Calculations on hydrogen interstitial close to the amorphous Al₂O₃/amorphous SiO₂ interface (4.9 Å inside a-Al₂O₃ from interface 2, coordinated by 1 O (q = +1) or 2 Al (q = -1)) with HSE06 (remark: one site in one model; includes a wider rearrangement of the stack; not converged with the cell's size; this method missed its lab check) yield a +1/-1 CTL referenced to the VBM of amorphous Al₂O₃ of 3.70 eV, a depth of the (+1/-1) defect level below the conduction band edge of amorphous Al₂O₃ of 1.74 eV, a +1/-1 CTL referenced to the VBM of amorphous SiO₂ of 4.19 eV and a depth of the (+1/-1) defect level below the conduction band edge of amorphous SiO₂ of 3.29 eV.